Crystal  Case  Functional  Remark  Atomic s spin population ρ_s in the PAW sphere [electrons]  p component of the local spin magnetization in the PAW sphere [electrons]  d-orbital spin population in the atom's PAW sphere [electrons]
amorphous InGaZnO4  Zn atom (neighbours O at 1.96, 2.00, 2.01 and 2.07 Å; nearest metal In at 2.95 Å; 2.26 Å from the defect) at an O vacancy holding one H (charge 0; as H on metal; the missing O was bonded to 2 In, 1 Ga and 1 Zn; nearest metals Ga at 2.1 Å, In at 2.2 Å, Zn at 2.3 Å, In at 2.3 Å and Zn at 3.3 Å)  LAK on r²SCAN geometries  a learned potential made the glass; the structure isn't a minimum in HSE06; it may ionize in a larger cell; this form is never the stable one in HSE06  0.004  0.006  0.012